Computed values

Formula, Space group, Case, Method, Result
Zr2PdMn3Al2, P3m1, spins ferromagnetic, r2SCAN, density of states N(E) averaged over approximately EF ± 0.2 eV 0.443 states/eV per atom; spin polarization near the Fermi level -30.02 %; maximum local spin moment 3.905 μB
orthorhombic Hf₂PdN, No. 63, -, optB88-vdW, density of states N(E) averaged over approximately EF ± 0.2 eV 0.659 states/eV per atom